Calculated properties

Task: estimate the HSE06 result for tetragonal Nb2Au3(110) surface in I4/mmm, tetragonal (4.1-Å-thick slab).
Answer: density of electronic states g(E) within roughly 0.2 eV on either side of the Fermi level 0.722 states/eV per atom

Q: What does HSE06 give for tetragonal Mg3La4Ge(110) surface in P4/mmm, tetragonal (5.6-Å-thick slab)?
A: The density of electronic states g(E) within roughly 0.2 eV on either side of the Fermi level is 0.843 states/eV per atom.

Task: estimate the SOGGA result for monoclinic Ca2CuGe2(010) surface in C2/m, monoclinic (8.6-Å-thick slab).
Answer: density of electronic states g(E) within roughly 0.2 eV on either side of the Fermi level 0.457 states/eV per atom

Task: estimate the r²SCAN result for orthorhombic RhGe(001) surface in Pnma, orthorhombic (6.5-Å-thick slab).
Answer: density of electronic states g(E) within roughly 0.2 eV on either side of the Fermi level 0.297 states/eV per atom

Q: What does rVV10 give for a freestanding sheet of monoclinic Nb2WS4Se2 in Cm, monoclinic (number of layers: 2)?
A: The density of electronic states g(E) within roughly 0.2 eV on either side of the Fermi level is 0.705 states/eV per atom.

Task: estimate the optPBE-vdW result for the (001) surface of PdGeBi in C2/m (15.0 Å film).
Answer: density of electronic states g(E) within roughly 0.2 eV on either side of the Fermi level 0.445 states/eV per atom

Task: estimate the LDA result for a (110) thin film of PdCd (thickness ≈ 11 Å).
Answer: density of electronic states g(E) within roughly 0.2 eV on either side of the Fermi level 0.422 states/eV per atom

Task: estimate the mTASK result for rhombohedral Pd3Zn2Al2(0001) surface in R-3m, rhombohedral (13.6-Å-thick slab).
Answer: density of electronic states g(E) within roughly 0.2 eV on either side of the Fermi level 0.288 states/eV per atom

Task: estimate the LDA result for tetragonal V2Sn in I4/mmm, tetragonal.
Answer: density of electronic states g(E) within roughly 0.2 eV on either side of the Fermi level 0.706 states/eV per atom and mean Fermi speed 3.130 10⁵ m/s

Q: What does HSE12s give for hexagonal TaAu5 in P-62m, hexagonal?
A: The density of electronic states g(E) within roughly 0.2 eV on either side of the Fermi level is 0.295 states/eV per atom.

Q: What does r²SCAN give for a (100) thin film of TaWMo (thickness ≈ 13 Å)?
A: The density of electronic states g(E) within roughly 0.2 eV on either side of the Fermi level is 0.749 states/eV per atom.

Q: What does vdW-DF2 give for the (010) surface of La3Pt2NiZnSn2 in Amm2 (12.9 Å film) (remark: doubtful: the average over energy may be far from the value at the Fermi level itself, and can even change the other way)?
A: The density of electronic states g(E) within roughly 0.2 eV on either side of the Fermi level is 0.738 states/eV per atom.

Task: estimate the r²SCAN result for the (100) surface of Mg4Bi2N in I4/mmm (6.5 Å film).
Answer: density of electronic states g(E) within roughly 0.2 eV on either side of the Fermi level 0.387 states/eV per atom

Q: What does HSE12s give for tetragonal Ba6CaMg(100) surface in I4/mmm, tetragonal (15.9-Å-thick slab)?
A: The density of electronic states g(E) within roughly 0.2 eV on either side of the Fermi level is 1.374 states/eV per atom.

Task: estimate the HSE06 result for Pt(111) surface (9.0-Å-thick slab).
Answer: density of electronic states g(E) within roughly 0.2 eV on either side of the Fermi level 1.211 states/eV per atom

Q: What does PBEsol+SOC give for cubic Y2RuCo in Fm-3m, cubic?
A: The density of electronic states g(E) within roughly 0.2 eV on either side of the Fermi level is 0.579 states/eV per atom.